Formula & Case & Theory & Remark & In 1s BE shift (initial state only) vs. mean In BE of the defect-free film [eV] & ΔEB(In 1s, initial state) with respect to the same site in the defect-free cell [eV] \\
\hline
amorphous In-Zn oxide (In:Zn = 2:1) & In atom (with a share of the trapped electrons; neighbours O at 2.15, 2.23, 2.25 and 2.37 Å; nearest metal In at 3.02 Å; 3.83 Å from the defect) at interstitial H (charge -1; as a hydroxyl; nearest metals In at 2.6 Å, In at 2.8 Å, In at 2.8 Å, In at 2.8 Å and In at 3.2 Å) & DFT-r2SCAN & not checked against measurements; a learned potential made the glass; it may ionize in a larger cell; metals trap two of the electrons, and in HSE06 such forms are almost never as stable as charge +1; includes a lasting rearrangement of the glass; without the cell's charged background, about 0.2 eV higher per unit of positive charge; with the core hole its sign may differ & 0.57 & 0.16 \\